Q: What does HSE give for V_O + N near the interface of a-HfO2 on a-In3GaZn2O8 (0.5 Å deep in a-In3GaZn2O8, measured from interface 2) (remark: one site in one model; shallow levels aren't counted; the defect moves or rebonds away from this site; includes a wider rearrangement of the stack; a more oxidized form may be more stable)?
A: The most stable defect charge state with the Fermi energy at the amorphous In3GaZn2O8 valence-band edge is 5 e.

Q: What does HISS give for O interstitial near the amorphous Al2O3/amorphous In3GaZn2O8 interface (in a-Al2O3 2.9 Å from interface 2, nearest neighbours 2 Al + 1 In when q = +2, 2 Al + 1 Zn when q = -2) (remark: one site in one model; shallow levels aren't counted; includes a wider rearrangement of the stack; the defect moves or rebonds away from this site; its depth differs with its charge)?
A: The most stable defect charge state with the Fermi energy at the amorphous In3GaZn2O8 valence-band edge is 2 e and the most stable charge state when E_F lies at the CBM of a-In3GaZn2O8 is -2 e.